| crystal | symmetry | method | mixing energy relative to Al and Ti in the Fm-3m structure [meV atom⁻¹] |
|---|---|---|---|
| L12 trititanium aluminide | Pm-3m, no. 221 | MACE-MPA-0 (machine-learned potential) | -306.0 |